{"formula": "an O vacancy in a stack of amorphous Al2O3 between TiN(001) electrodes", "case": "6.8 Å from the electrode's outer plane at interface 2, in the amorphous Al2O3, at a site bonded to 3 Al, 8.6×10¹³ per cm²", "xc": "r²SCAN", "remark": "one site in one model; not checked against measurements", "scavenging energy to move this site's O into the electrode (negative if favourable) (on an inner site of the electrode's N, which is pushed towards the interface or into it) [eV]": 5.96}
{"formula": "disilicon dinitride oxide", "sg": "Cmc21", "case": "P_Si-P_Si, charge 0, atom: P with 1 O at 1.61 Å and 2 N at 1.76 to 1.78 Å, part of the defect", "xc": "r2SCAN ΔSCF", "remark": "such values missed their lab check, which had only other elements", "core-level P 2p binding-energy shift (relative to P on Si's site at charge +1) [eV]": -3.31, "initial-state part of the P 2p shift (relative to P on Si's site at charge +1) [eV]": -3.25, "final-state (screening) part of the P 2p shift (relative to P on Si's site at charge +1) [eV]": -0.06}
{"formula": "(CH3)3CNH2(ads) on Ir(111) precovered with cyclopentadienyl (Cp) groups at 1.9 per nm²", "case": "cell cross-section 1.61 nm^2", "xc": "r2SCAN+rVV10//rev-vdW-DF2", "remark": "the same calculation in rev-vdW-DF2 missed its lab check on clean surfaces; the layer has a lower arrangement that the search missed; the clean surface's cell may differ in width", "change in adsorption energy from the clean surface (positive if weaker) [eV]": 0.27}
{"formula": "interstitial O near the interface of HfO2/SiO2 on Si(110)", "case": "2.3 Å into the amorphous HfO2 from interface 3, the second interface of SiO2 with HfO2, bonded to 3 Hf + 1 O at charge 0, bonded to 2 Hf at charge -2", "xc": "r²SCAN", "remark": "one site in one model; shallow levels aren't counted", "stable charge across the gap of Si [e]": -2}
{"formula": "bare Mo(110)", "case": "one impact of a neutral 25 eV He atom, incident along the normal, aimed at a point 0.1 Å from the highest Mo atom, on a line that passes 0.10 Å from Mo at the top and 1.47 Å from Mo 2.1 Å below the top, slab at 0 K", "xc": "r2SCAN molecular dynamics", "remark": "not checked against measurements; one trajectory, not a mean", "number of the slab's bonds left broken": 0.00}
{"formula": "gallium monophosphide", "case": "Ir_Ga, total spin moment of 0 μB in the +2 charge state and 1 μB in the +1 charge state", "xc": "HSE06", "remark": "such values missed their lab check", "emission width at 0 K (electron capture at charge +2) [eV]": 0.16}
{"formula": "O_i defect in amorphous Ga-Zn oxide, cation ratio Ga:Zn = 1:2", "case": "site hosting a peroxide anion at net defect charge 0, cation–O distances 1.89 Å (Ga) and 1.98 Å (Zn) for one atom, 1.96 and 1.98 Å (both Zn) for the other", "xc": "DD-PBE0", "remark": "a learned potential made the glass; not checked against measurements, and a related check on crystals missed; a single hole may be bound too weakly; one site in one model; includes a lasting rearrangement of the glass; a lower form of another sort isn't counted", "effective correlation energy U [eV]": -0.74}
{"formula": "non-crystalline Ga-Zn oxide of metal composition Ga:Zn = 1:5", "case": "Zn atom (bonded to 4 O at 1.91 to 2.05 Å), quenched, defect-free, sample ID 7", "xc": "r²SCAN", "remark": "such values missed their lab check; a learned potential made the glass", "quadrupole coupling C_Q of ⁶⁷Zn [MHz]": 22.3, "field-gradient asymmetry η": 0.70}
{"formula": "T-phase (P4mm) PbZr0.5Ti0.5O3 (001) layer between two grounded Ir (001) contacts", "case": "16 cation planes thick, ending in (Zr,Ti)O2 below and PbO above, ordered alloy, fcc Ir strained to fit the film, abrupt single-domain model, polarized away from the top interface", "xc": "HSE06 band edges on the r2SCAN+rVV10 line-up", "remark": "this method missed its lab check; a band edge is near the Fermi level in r2SCAN+rVV10, so carriers may spill into the film", "electron barrier (interface that the polarization points away from) [eV]": 1.75, "electron barrier (interface that the polarization points toward) [eV]": 0.52, "hole barrier (interface that the polarization points away from) [eV]": 1.79, "hole barrier (interface that the polarization points toward) [eV]": 3.02}
{"formula": "RuAl(110) with 1.0 Br per nm² on its terrace", "case": "etch step *Ru + *Br → RuBr(g) (the Ru is an adatom, and takes Br from the terrace), 1.00 nm² cell", "xc": "rev-vdW-DF2//r2SCAN+rVV10", "remark": "not checked against measurements; its electronic state is in doubt; r2SCAN+rVV10's magnetism here may be an artefact", "reaction energy (to the adsorbed products, before desorption) [eV]": -0.17}
{"formula": "CCH(O)CHCHCH ring adsorbed on Cu(111)", "xc": "rev-vdW-DF2", "net Bader charge on the adsorbate [e]": -0.88, "work function change on adsorption (one adsorbate per 0.9 nm²) [eV]": -0.55, "highest harmonic wavenumber of the adsorbate [cm-1]": 3129}
{"formula": "conversion of [VO(H2O)5]²⁺ to dissolved [VO(C2H6O7P2)(H2O)3] in water with uptake of one C2H6O7P2²⁻ and loss of 2 H2O", "case": "ligand, in any protonation state: 1-hydroxyethane-1,1-diphosphonate", "xc": "ωB97M-V/C-PCM//B3LYP-D4 with no outer waters", "remark": "the same calculation in ωB97M-V/SMD missed its lab check", "log10 of the binding constant at 25 °C": 28.4}